DFT results

PBEsol+DMFT run on SrNiGe3 (I4mm), neutral Sr vacancy, 25-atom cell finished: largest persistent d-electron local moment in the paramagnet = 0.054 μ_B, highest instantaneous on-site magnetic moment of the d electrons = 0.972 μ_B
HSE12s run on Mg2Sc2Ir4B (I4/mmm), (101) surface, 9.4 Å film finished: calculated band gap E_g = 0.0 eV
mBEEF run on ScPtCuSn (F-43m) finished: atomic volume = 17 Å3/atom
DFT (PBEsol) run on Cs2MgSnS4 (I-42m) finished: formation enthalpy = -1.1 eV/atom
PET-OMAD-S (machine-learned potential) run on Mg8Pd2Ag4SnSi (C2/m) finished: VRH shear modulus G = 19.87 GPa, VRH-averaged elastic modulus E = 54.50 GPa, maximum zone-centre phonon frequency ω_max of the modelled cell = 278.6 cm⁻¹, mixing energy relative to Mg4PdAg2Sn and Mg4PdAg2Si in the R-3m structure = 0.930 meV/atom, ν (Hill average) = 0.371, longitudinal wave velocity of the polycrystalline aggregate = 4.094 km/s
DFT (PBEsol) run on Al4SnSiSe2 (I-4) finished: hole effective mass (harmonic mean over directions) = 0.474 m_0, VRH shear modulus G = 27.37 GPa, VRH-averaged elastic modulus E = 70.67 GPa, maximum zone-centre phonon frequency ω_max of the modelled cell = 423.4 cm⁻¹, mixing energy relative to Al2SiSe and Al2SnSe in the I-42d structure = 10.18 meV/atom, ν (Hill average) = 0.291
DFT (PBEsol) run on (110) SnHg3Se4 surface (Pmn2_1), 11.4 Å film finished: EA = 3.9 eV
hybrid DFT (HSE06) run on B11 TiAu (P4/nmm), tin substituting for titanium, 1 in 16 finished: electronic density of states near the Fermi level (within about 0.4 eV) = 0.385 states/eV per atom
hybrid DFT (HSE06) run on rhombohedral graphite (C), sulfur substitutional, 1 in 50 finished: calculated maximum gap around the Fermi energy = 0.568 eV, calculated E_gap (HOMO-LUMO) = 0.568 eV; vs experiment: undoped C (phase not stated): band gap 5.4 eV
DFT (PBEsol) run on (100) Zr8Cu surface (I4/mmm), 18.9 Å film finished: surface energy γ = 1.9 J/m²
DFT (LDA) run on (010) Ca5As4P4 surface (C2/m), 6.0 Å film finished: EA = 2.6 eV
PET-OMAD-S (machine-learned potential) run on MgHf4In5 (P4/mmm) finished: formation enthalpy = -0.2 eV/atom
DFT (LDA) run on (001) Au3InSb2 surface (I4/mmm), 8.6 Å film finished: calculated band gap E_g = 0.0 eV
PBEsol+DMFT run on TiCl2 (Fmm2), ultrathin sheet, 1 layer finished: calculated band gap E_g = 0.7 eV
rev-vdW-DF2 run on Hf3Ru2Ir (P4/mmm) (remark: doubtful: it includes the strain energy of another functional's geometry) finished: formation enthalpy = -0.9 eV/atom
PET-MAD-S 1.6 (machine-learned potential) run on Pb2CdS3 (Immm) finished: formation enthalpy = -0.7 eV/atom
TM run on CaRhAl5 (P4/mmm), zirconium substituting for calcium, 1 in 4 finished: electronic density of states near the Fermi level (within about 0.4 eV) = 0.302 states/eV per atom
hybrid DFT (HSE06) run on NaLi2CrO4 (I-42m), magnesium substituting for sodium, 1 in 4 finished: calculated maximum gap around the Fermi energy = 1.287 eV, calculated E_gap (HOMO-LUMO) = 0.088 eV, total magnetization of the cell = 5 μ_B, highest spin magnetic moment among all atomic sites = 1.504 μ_B
DFT (PBEsol) run on In5As2Sb3 (Cm) (remark: without LO-TO splitting) finished: ω_max(Γ) = 208 cm⁻¹
rMS-RPBEl run on K4HClBr2 (P2/m), S substituting for Cl, 1 in 4 (remark: doubtful: it includes the strain energy of another functional's geometry) finished: ΔE_sub = 3.1 eV
HSE03 run on ScCl3 (R-3) finished: calculated band gap E_g = 4.9 eV
r2SCAN+SOC run on ZrAuIn (P63mc), (11-20) surface, 11.4 Å film finished: electronic density of states near the Fermi level (within about 0.2 eV) = 0.751 states/eV per atom
DFT (PBEsol) run on CaMgTaN3 (P2_1/m) finished: calculated band gap E_g = 0.8 eV
DFT (r2SCAN) run on LiCa3SbO6 (R-3c), tin substituting for antimony, 1 in 4 finished: lattice parameter along the a axis = 9.404 Å, lattice parameter c = 10.85 Å, ⟨d_NN⟩ (dopant site, 6-fold coordination) = 2.046 Å, volume change per atom = 0.560 %